With DFT-HSE06, we obtain for a P_{O} center in Cs1 O3 Rb1 Sn2 (space group R-3m) (1-in-12 replacement) (remark: doubtful) a total magnetization of the cell of 1 μ_B.

With DFT-PBEsol, we obtain for P substituting for O in AgBO2 (space group I-42d) (1 in 16) (remark: doubtful: the moment doesn't fit the electron count, so bands are partly filled on this k-mesh) a total magnetization of the cell of 0.533 μ_B and a maximum local spin moment of 0.066 μ_B.

Calculations on a Co_{Ni} center in C2 Cd1 Ni1 O6 (space group R-3) (1-in-7 replacement) with DFT-PBEsol yield a total magnetization of the cell of 15 μ_B and a maximum local spin moment of 2.562 μ_B.

Calculations on a Va_{Zr}^0 center in a sheet of ZrF4 (zirconium(IV) fluoride) (supercell of 40 atoms) with optB88-vdW yield a total magnetization of the cell of 4 μ_B and a maximum local spin moment of 0.496 μ_B.

With DFT-r2SCAN, we obtain for a Va_{Cs}^0 center (6-fold site) in Cs4 Fe2 O5 (space group C2/c) (supercell of 44 atoms) (remark: not the ground state) a total magnetization of the cell of 39 μ_B and a maximum local spin moment of 3.676 μ_B.

With r²SCAN+D3(BJ), we obtain for a Zr_{In} center in β-indium(II) selenide (1-in-16 replacement) (remark: doubtful: the moment doesn't fit the electron count, so bands are partly filled on this k-mesh) a total magnetization of the cell of 0.778 μ_B and a maximum local spin moment of 0.341 μ_B.

Calculations on a Co_{Cr} center in L12 CrPt3 (space group Pm-3m) (1-in-8 replacement) with DFT-PBEsol (remark: doubtful) yield a total magnetization of the cell of 20.91 μ_B.

Calculations on a Zn_{Co} center in full-Heusler Co2FeAl (1-in-16 replacement) with HISS (remark: doubtful) yield a total magnetization of the cell of 43.06 μ_B.

With DFT-PBEsol, we obtain for a Mn_{Rh} center in F6 Rh1 Y1 (space group R-3) (1-in-4 replacement) a total magnetization of the cell of 4 μ_B and a maximum local spin moment of 3.385 μ_B.

Calculations on an I_{S} center (site 2 of 2) in SiS2 (silicon(IV) sulfide) (space group P21/c) (1-in-24 replacement) with TASK yield a total magnetization of the cell of 1 μ_B and a maximum local spin moment of 0.306 μ_B.

With DFT-r2SCAN, we obtain for a Zr_{La} center (site 1 of 2) in La2 Nb1 O8 Ta1 (space group P2) (1-in-4 replacement) a total magnetization of the cell of 1 μ_B and a maximum local spin moment of 0.709 μ_B.

With mBJ, we obtain for a F_{O} center in O6 Ru1 Sr1 Te1 (space group P312) (1-in-18 replacement) a total magnetization of the cell of 5 μ_B and a maximum local spin moment of 1.439 μ_B.

Calculations on a N_{O} center (2-fold site) in YC3O6H3 (space group R3m) (1-in-12 replacement) with DFT-PBEsol yield a total magnetization of the cell of 1 μ_B and a maximum local spin moment of 0.378 μ_B.

With DFT-r2SCAN, we obtain for Fe substituting for Cr in KCr4O8 (space group I4/m) (12.5% Fe) (remark: doubtful: the run may have ended in a false, metastable or unconverged electronic or spin state) a total magnetization of the cell of 20 μ_B and a maximum local spin moment of 3.267 μ_B.

Calculations on a Se_{P} center (site 2 of 2) in Al2 N1 P1 (space group P3m1) (1-in-8 replacement) with DFT-HSE06 (remark: doubtful) yield a total magnetization of the cell of 0.000 μ_B and a maximum local spin moment of 0.000 μ_B.

Calculations on a Mn_{B} center in Mg3BN3 (magnesium boronitride) (space group P4/mmm) (1-in-8 replacement) with DFT-r2SCAN yield a total magnetization of the cell of 0.000 μ_B.